First-principles data

When an In atom (bonded to 5 O; 3.92 Å from the defect) at an O vacancy holding two H (charge 0; as two H on metals; the missing O was bonded to 2 In and 1 Ga; nearest metals In at 2.0 Å, Ga at 2.0 Å, In at 2.9 Å, Ga at 3.6 Å and Ga at 3.9 Å) in InGaZnO4 in the amorphous phase is calculated with r²SCAN (remark: not checked against measurements; a learned potential made the glass; includes a lasting rearrangement of the glass; with the core hole its sign may differ), the initial-state In 1s binding-energy shift (relative to its element's mean in the defect-free film) is -0.52 eV and the initial-state In 1s binding-energy shift (relative to the same atom without the defect) is -0.19 eV.